Calculated properties

amorphous SiO2 with 4.1 OH per nm², loss peak (mostly the rock of CH3 bonded to N) in the infrared difference spectrum (after less before, reacting groups only, field normal to the surface, 20 cm-1 line width) of the step O-H* + O-Hf(NEtMe)3* → (O)2Hf(NEtMe)2* + HNEtMe (earlier: Hf(NEtMe)4 binds at O-H and loses NEtMe as HNEtMe), 1.5 nm² cell by r2SCAN+rVV10 (remark: not checked against measurements; one small patch, and a learned potential made the glass; the product may have lower forms) -> infrared (IR) absorption intensity lost per simulation cell, as for one line of the same height 11 km/mol
otherwise H-covered Si(111), loss peak (mostly the Si-H stretch of SiH bonded to three Si) in the infrared difference spectrum (after less before, reacting groups only, field normal to the surface, 20 cm-1 line width) of the step SiH2Cl2(g) → SiHCl2* + H* (at two neighbouring top atoms (bare Si and bare Si)), 1.2 nm² cell by r2SCAN+rVV10 (remark: not checked against measurements; this method's intensities are noisy on Si and Ge, and weak ones by twofold or more; the product may have lower forms) -> infrared (IR) absorption intensity lost per simulation cell, as for one line of the same height 26 km/mol
hydroxylated α-Al2O3(0001) (15.3 bridging OH/nm²), loss peak (mostly the O-H stretch of OH bonded to two Al; the lower in wavenumber of 2 such) in the infrared difference spectrum (after less before, reacting groups only, field normal to the surface, 20 cm-1 line width) of the step O-H* + MoOCl4 → O-MoOCl3* + HCl, 1.4 nm² cell by r2SCAN+rVV10 (remark: not checked against measurements; the product may have lower forms) -> infrared (IR) absorption intensity lost per simulation cell, as for one line of the same height 32 km/mol
otherwise H-passivated (110) surface of Ge, loss peak (mostly the Ge-H stretch of GeH bonded to three Ge) in the infrared difference spectrum (after less before, reacting groups only, field normal to the surface, 20 cm-1 line width) of the step SiH4(g) → SiH3* + H* (at two bonded surface atoms (bare Ge and bare Ge)), 1.4 nm² cell by r2SCAN+rVV10 (remark: not checked against measurements; this method's intensities are noisy on Si and Ge, and weak ones by twofold or more; the product may have lower forms) -> infrared (IR) absorption intensity lost per simulation cell, as for one line of the same height 11 km/mol
β-phase Si3N4 (0001) surface with areal densities of 6.0 NH2/nm² and 6.0 NH/nm², loss peak (mostly the scissor of NH2 bonded to Si) in the infrared difference spectrum (after less before, reacting groups only, field normal to the surface, 20 cm-1 line width) of the step N-H* + SiMe2(NMe2)2 → N-SiMe(NMe2)2* + CH4, 1.5 nm² cell by r2SCAN+rVV10 (remark: not checked against measurements; the product may have lower forms) -> infrared (IR) absorption intensity lost per simulation cell, as for one line of the same height 56 km/mol
hydroxylated bixbyite In2O3(111), with 3.4 bridging OH per nm², loss peak (mostly the O-H stretch of OH bonded to three In) in the infrared difference spectrum (after less before, reacting groups only, field normal to the surface, 20 cm-1 line width) of the step O-H* + HfCl4 → O-HfCl3* + HCl, 1.8 nm² cell by r2SCAN+rVV10 (remark: not checked against measurements; the product may have lower forms) -> infrared (IR) absorption intensity lost per simulation cell, as for one line of the same height 52 km/mol